DFT results

transition-state theory on rev-vdW-DF2//r2SCAN+rVV10 (no better than guessing on published processes) gives the initial uptake of TaCl5 after the inhibitor aniline (100 Pa; a layer with a one-molecule gap in each cell wherever it stays) on bare Cu(111) as against amorphous SiO₂ with 4.1 × 10¹⁴ OH/cm² (precursor at 10 Pa) (remark: this method missed its lab check on sticking probabilities; first steps on ideal surfaces, not a film's selectivity; one patch of a glass that a learned potential made; the limits are for a further step that takes 1 s or no time; the slab has a lower form; this approach missed its lab check on selectivity) a lower bound on the base-10 logarithm of the uptake rate on Cu(111) relative to SiO₂ at 250 °C of -4.6, a lower bound on the base-10 logarithm of the uptake rate on Cu(111) relative to SiO₂ at 400 °C of -6.9, a lower bound on the base-10 logarithm of the uptake rate on Cu(111) relative to SiO₂ at 550 °C of -8.2, an orders of magnitude by which uptake on Cu(111) is faster than on SiO₂ at 250 °C, upper limit of 0.4, an orders of magnitude by which uptake on Cu(111) is faster than on SiO₂ at 400 °C, upper limit of 0.7 and an orders of magnitude by which uptake on Cu(111) is faster than on SiO₂ at 550 °C, upper limit of 0.7.